{"formula": "amorphous InGaZnO4 with 6.9 OH per nm²", "case": "band of the bend of OH bonded to Ga and In (the lower in wavenumber of 2 such; one mode per cell) at the reacting site before the step O-H* + O-SiH3* → (O)2SiH2* + H2 (earlier: SiH3(NiPr2) binds at O-H and loses NiPr2 as HNiPr2), 1.2 nm² cell", "xc": "DFT-PBEsol", "remark": "not checked against measurements; one small patch, and a learned potential made the glass; less sure, as it couples to atoms that were held", "out-of-plane IR intensity per cell [km/mol]": 13}
{"formula": "low-cristobalite SiO2(101) (single-silanol coverage: 4.9 nm⁻²)", "case": "band of the O-H stretch of weakly hydrogen-bonded OH bonded to Si (the higher in wavenumber of 2 such; 3 modes per cell) at the reacting site before the step O-H* + HfBr4 → O-HfBr3* + HBr, in-plane cell area of 1.6 nm²", "xc": "r2SCAN+rVV10", "remark": "not checked against measurements", "out-of-plane IR intensity per cell [km/mol]": 13}
{"formula": "β-Si3N4(0001) with 6.0 NH2 and 6.0 NH per nm²", "case": "band of the Si-C stretch of CH3 bonded to Si (mixed with the skeletal bend at Si bonded to C and three N; symmetric Si-N stretch of NH bonded to two Si; the higher in wavenumber of 2 such; one mode per cell) at the reacting site after the step N-H* + SiMe2(NMe2)2 → N-SiMe(NMe2)2* + CH4, 1.5 nm² cell", "xc": "rev-vdW-DF2", "remark": "not checked against measurements; the product may have lower forms", "out-of-plane IR intensity per cell [km/mol]": 1.1}
{"formula": "clean Si(001)-2×1", "case": "band of the scissor of SiH2 bonded to Si (mixed with the scissor of SiH2 bonded to two Si; one mode per cell) at the reacting site after the step Si2H6(g) → Si2H5* + H* (at the two atoms of one dimer (bare Si and bare Si)), 2.4 nm² cell", "xc": "r2SCAN+rVV10", "remark": "not checked against measurements; the product may have lower forms", "out-of-plane IR intensity per cell [km/mol]": 0.4}
{"formula": "bare Ru(0001)", "case": "band of the bend of CH bonded to two C and Co (mixed with the C-C stretch of CH bonded to two C and Co; the 4th highest in wavenumber of 6 such; 2 modes per cell) at the reacting site after the step CoCp(CO)2 → Co(C5H5)(CO)* + CO*, 1.0 nm² cell", "xc": "rev-vdW-DF2", "remark": "not checked against measurements; the product may have lower forms", "out-of-plane IR intensity per cell [km/mol]": 0.5}
{"formula": "(0001)-oriented SiC (4H polytype) with one hydrogen atom bonded to each uppermost silicon atom", "case": "band of the torsion of CH3 bonded to Si (2 modes per cell) at the reacting site after the step Si-H* + SiMe3(NMe2) → Si-SiMe3* + HNMe2, in-plane cell area of 1.0 nm²", "xc": "DFT-PBEsol", "remark": "not checked against measurements; the product may have lower forms; less sure, as it couples to atoms that were held", "out-of-plane IR intensity per cell [km/mol]": 0.6}
{"formula": "AlN(0001) with NH3 on one quarter of the topmost Al atoms and NH2 on all the others", "case": "band of the Al-N stretch of NH3 bonded to Al (mixed with the motion of the slab's own bonds; wag of NH2 bonded to Al; 5 modes per cell), in-plane cell area of 1.0 nm²", "xc": "rev-vdW-DF2", "remark": "not checked against measurements; the slab has an unscreened polarization field", "out-of-plane IR intensity per cell [km/mol]": 4.1}
{"formula": "OH-terminated monoclinic ZrO2(-111) (4.5 bridging OH nm⁻²)", "case": "band of the O-H stretch of OH bonded to two Zr (one mode per cell) at the reacting site after the step O-H* + HfCl4 → O-HfCl3* + HCl, in-plane cell area of 1.3 nm²", "xc": "rev-vdW-DF2", "remark": "not checked against measurements; the product may have lower forms", "out-of-plane IR intensity per cell [km/mol]": 20}